intermetallic BaCu3In (I4mm, no. 107), cell parameters taken from BaAg3In by HSE06 hybrid DFT → softest optical mode frequency at q = 0 (negative if unstable) 14.02 cm^-1